Task: estimate the r2SCAN meta-GGA result for a (101)-oriented surface of Zr2Ta2Rh (I4/mmm, no. 139) (13.0 Å slab).
Answer: electron work function 3.08 eV

Q: What does BEEF-vdW give for the (100) surface of SrIn8 (I4/mmm) (14.7 Å film)?
A: The electron work function is 3.96 eV.

Task: estimate the HSE12s result for a (101)-oriented surface of Au2Sn (I4/mmm, no. 139) (13.6 Å slab).
Answer: electron work function 4.40 eV

Q: What does HSE06 hybrid DFT give for Sb substituting for S (site 2 of 3) in a sheet of Sn2S3Te (1 in 18) (remark: doubtful)?
A: The electron work function is 5.79 eV.

Q: What does GGA-PBEsol give for a (0001)-oriented surface of MoPd2 (R-3m, no. 166) (13.5 Å slab)?
A: The electron work function is 4.34 eV.

Task: estimate the rev-vdW-DF2 result for an isolated sheet of ordered HfTaS1.5Se2.5 (Pm, no. 6) (2-layer slab) (remark: doubtful).
Answer: electron work function 5.33 eV

Task: estimate the GGA-PBEsol result for a (010) film of Ca2AlSi (about 11 Å thick (on the ordered crystal's own axes)).
Answer: electron work function 3.34 eV

Task: estimate the r2SCAN meta-GGA result for a (10-11)-oriented surface of BaGa3 (P63/mmc, no. 194) (10.9 Å slab).
Answer: electron work function 3.52 eV

Q: What does r2SCAN meta-GGA give for a (100)-oriented surface of BaPt2Zn2 (I4/mmm, no. 139) (6.5 Å slab) (remark: doubtful)?
A: The electron work function is 3.55 eV.

Task: estimate the BEEF-vdW result for a (11-20)-oriented surface of Zr2NiAsP (P63/mmc, no. 194) (7.6 Å slab).
Answer: electron work function 4.21 eV

Q: What does GGA-PBEsol give for the (110) surface of MnCo2Ga8 (Cmmm) (6.4 Å film)?
A: The electron work function is 4.23 eV.

Task: estimate the GGA-PBEsol result for a (10-10)-oriented surface of Pt2Te (P63/mmc, no. 194) (13.5 Å slab).
Answer: electron work function 4.97 eV

Q: What does DFT-LDA give for a (10-10)-oriented surface of HfNb2C3 (P-3m1, no. 164) (11.0 Å slab)?
A: The electron work function is 4.46 eV.

Task: estimate the GGA-PBEsol result for a (110)-oriented surface of Ti3Ni5 (P4/mmm, no. 123) (4.3 Å slab).
Answer: electron work function 4.27 eV

Q: What does GGA-PBEsol give for the (100) surface of CaPt2AlSi (P4/nmm) (16.5 Å film)?
A: The electron work function is 3.92 eV.

Q: What does r²SCAN+SOC give for a (110)-oriented surface of Ta5Ru (P4/mmm, no. 123) (6.8 Å slab)?
A: The electron work function is 4.68 eV.